r2SCAN run on Li3TiO3F (space group Pmn21) finished: ρ = 2.59 g/cm³, energy relative to competing phases = 127 meV per atom, atomization energy per atom = 5.17 eV atom⁻¹
r2SCAN run on CaLuSe2 (space group R-3m) finished: V/N = 23.7 A^3/atom
HSE06 run on tungsten oxytrichloride (WOCl₃) (space group No. 71) finished: calculated bandgap energy = 1.21 eV
r2SCAN run on Li₂HgGeO₄ (space group No. 121) finished: V/N = 11.8 A^3/atom
r2SCAN run on TiNiBe2 (space group Fm-3m) finished: magnetic moment per atom = 0.00 μB/atom
r2SCAN run on HgSCN (space group No. 58) finished: magnetic moment per atom = 0.00 μB/atom
HSE06+D3 run on TlGaNH (space group P3m1), no spin finished: calculated bandgap energy = 0.13 eV
r2SCAN run on Mg₃CdTa₂O₉ (space group No. 158) finished: E_form = -2.85 eV atom⁻¹
r2SCAN+rVV10 run on Y₂SbI₂ (space group No. 164) finished: magnetic moment per atom = 0.00 μB/atom
r2SCAN run on YMg₃Bi₃ (space group No. 160) finished: magnetic moment per atom = 0.00 μB/atom
Boltzmann equation in PET-MAD (on a structure that the potential relaxed and DFT didn't) run on K2ZnO2 (space group I4/mmm), temperature: 300 finished: phonon mean free path at 50% cumulative lattice thermal conductivity at 300 K (BTE, machine-learning potential) = 6.9 nm
r2SCAN+rVV10 run on IST (In₃SbTe₂) (space group No. 164) finished: width of the photon-energy interval showing hyperbolic behaviour = 0.00 eV, C*_ab = 6, lightness L* = 80, CIELAB a* = -6, b* component in CIE L*a*b* color space = -2, smallest principal value of ħω_p = 5.67 eV
r2SCAN's bands with HSE06's correction to the gap (with spin-orbit coupling) run on ScSeCl (space group No. 156), temperature: 600, doping: 21 finished: calculated CBM − VBM energy difference with spin-orbit interaction (negative for overlap) = 2.90 eV
PBEsol run on ThAu₂Al₂ (space group No. 139) finished: magnetic moment per atom = 0.00 μB/atom
r2SCAN run on U₃Fe₃Sb₄ (space group No. 220) finished: ρ = 10.51 g/cm³, energy relative to competing phases = 137 meV per atom, atomization energy per atom = 4.38 eV atom⁻¹, electronic DOS g(E_F) = 0.92 per eV per atom
HSE06 run on BaCd2I6 (space group P2/c) finished: calculated smallest direct gap = 3.36 eV